Task: estimate the rigid-ion Morse (force field) result for Mg2ZnO3 (P-3m1) (-3% uniaxial strain along [0001], other dimensions held).
Answer: strain-induced change in total energy 8.755 meV/atom and tension-positive uniaxial stress -10.13 GPa

Q: What does PET-OMat-S (machine-learned potential) give for TiV3Co4Si4 (Pm, no. 6) (uniaxial strain ε = +1.6% along [100])?
A: The strain-induced change in total energy is 2.045 meV/atom and the tension-positive uniaxial stress is 3.362 GPa.

Q: What does MACE-MPA-0 (machine-learned potential) give for In6AlGaS8 (Amm2, no. 38) (under biaxial strain of +2.4% in the (010) plane)?
A: The strain-induced change in total energy is 5.001 meV/atom and the mean in-plane stress σ∥ (positive = tensile) is 1.220 GPa.

Task: estimate the Stillinger-Weber (force field) result for ZnHgSeTe (Pmm2) (-0.5% biaxial strain in the (100) plane).
Answer: strain-induced change in total energy 0.331 meV/atom and mean in-plane stress σ∥ (positive = tensile) -0.372 GPa

Q: What does Stillinger-Weber (force field) give for Cd4S3Se (Cm, no. 8) (under biaxial strain of -3% in the (001) plane)?
A: The strain-induced change in total energy is 18.40 meV/atom and the mean in-plane stress σ∥ (positive = tensile) is -3.996 GPa.

Q: What does PBEsol+D3(BJ) give for zinc-blende gallium bismide (uniaxial strain ε = -1.6% along [001])?
A: The strain-induced change in total energy is 0.942 meV/atom and the tension-positive uniaxial stress is -0.597 GPa.

Task: estimate the GFN1-xTB (tight binding) result for Al5P2As3 (I-4m2) (+2% uniaxial strain along [100]).
Answer: strain-induced change in total energy 2.256 meV/atom and tension-positive uniaxial stress 1.651 GPa

Task: estimate the PET-OMat-S (machine-learned potential) result for cubic Rb3Bi (Fm-3m) (+0.75% uniaxial strain along [111]).
Answer: strain-induced change in total energy 0.147 meV/atom and tension-positive uniaxial stress 0.135 GPa

Task: estimate the r²SCAN+rVV10 result for rock-salt NaBr (Fm-3m) (+2.4% biaxial strain in the (001) plane, other dimensions held).
Answer: strain-induced change in total energy 3.993 meV/atom and mean in-plane stress σ∥ (positive = tensile) 1.275 GPa

Q: What does DFT (PBE) give for HfZrGe2O8 (I-4) (-1% uniaxial strain along [110])?
A: The strain-induced change in total energy is 0.944 meV/atom and the tension-positive uniaxial stress is -2.657 GPa.

Task: estimate the PET-OMAD-S (machine-learned potential) result for Ba2LaSbO6 (R-3, no. 148) (under +0.75% shear between [1-100] and [11-20]).
Answer: strain-induced change in total energy 0.123 meV/atom and shear stress component 0.335 GPa

Q: What does PET-OMAD-S (machine-learned potential) give for Zn5S3SeTe (Imm2, no. 44) (under biaxial strain of -1% in the (001) plane)?
A: The strain-induced change in total energy is 1.105 meV/atom and the mean in-plane stress σ∥ (positive = tensile) is -0.839 GPa.